DFT results

With r2SCAN meta-GGA, we obtain for a neutral missing Ca atom in monoclinic Ca2Pd2Ga (space group C2/c) (Ca-rich conditions) a formation energy of the unrelaxed defect of 2.72 eV and a ΔM_tot of 0.0 Bohr magnetons.
With HSE06 hybrid DFT, we obtain for monoclinic La4Cu3MoO12 (001) (space group P21/m) (outermost layer O, subsurface La2MoO5, from the bulk band edges) a VBM depth below vacuum of 6.40 eV.
Calculations on spinel Y2ZnSe4 (110) (outermost layer half a plane of YSe2, subsurface YZnSe2, from the bulk band edges) with r2SCAN+rVV10 yield a VBM depth below vacuum of 5.95 eV.
Calculations on dilute-limit Mo incorporation in L12 scandium trialuminide with r2SCAN meta-GGA (remark: it replaces Sc; with a chemical potential of -1.92 eV for the replaced atom) yield an enthalpy of dissolution of the solute from its elemental form of -0.34 eV.